1. the aqueous cleavage of the Si-C bond of SiF3-CH2Cl (a cluster model of a low-k film, as made or after a plasma) by HF, 3 further explicit waters, etchant at 1 mol/L, associative path: DLPNO-CCSD(T)/CBS//B3LYP-D4 plus ωB97M-V/SMD solvation (remark: this method missed its lab check) Gibbs energy of the reactant complex relative to the separated reactants (25 °C) 31.4 kJ/mol, Gibbs energy of the first transition state relative to the separated reactants (Si-F forms, Si-O forms and H transfer, 25 °C) 64.8 kJ/mol, Gibbs energy of the intermediate relative to the separated reactants (adduct, 25 °C) 35.8 kJ/mol, Gibbs energy of the second transition state relative to the separated reactants (Si-C breaks and H transfer, 25 °C) 139.9 kJ/mol, Gibbs energy of the product complex relative to the separated reactants (25 °C) -87.0 kJ/mol
2. SiGe etching in water (cluster Ge(SiH$_3$)(OH)$_2$-SiH$_3$, Ge-Si bond broken by 2 HF), extra explicit H2O: 3, etchant: 1 mol/L, preassociated, pathway: direct, no adduct: ωB97M-V/SMD//B3LYP-D4 (remark: this method missed its lab check) Gibbs energy of the reactant complex relative to the separated reactants (25 °C) 17.6 kJ/mol
3. oxidation of the Si-Si bond in the SiF$_3$-SiF$_3$ cluster (a model for silicon) by H$_2$O$_2$ in aqueous medium, 3 extra explicit H2O, [etchant] = 1 M, multistep oxidation pathway: PBE0-D3(BJ)/SMD//B3LYP-D4 (remark: this method missed its lab check) Gibbs energy of the reactant complex relative to the separated reactants (25 °C) 11.0 kJ/mol, Gibbs energy of the first intermediate relative to the separated reactants (adduct, 25 °C) 10.8 kJ/mol, Gibbs energy of the second intermediate relative to the separated reactants (adduct, 25 °C) -16.9 kJ/mol, Gibbs energy of the third transition state relative to the separated reactants (H transfer, 25 °C) -6.3 kJ/mol, Gibbs energy of the third intermediate relative to the separated reactants (adduct, 25 °C) -15.0 kJ/mol, Gibbs energy of the fourth intermediate relative to the separated reactants (adduct, 25 °C) 0.9 kJ/mol
4. breaking of the Si-N bond of the SiN_x model cluster Si(NH$_2$)(OH)$_2$-N(SiH$_3$)$_2$ by the HF/H$_3$O⁺ pair in water, 3 additional explicit water molecules, 1 M preassociated etchant, associative pathway: LC-ωPBE-D3(BJ)/SMD//B3LYP-D4 (remark: this method missed its lab check) Gibbs energy of the reactant complex relative to the separated reactants (25 °C) -19.0 kJ/mol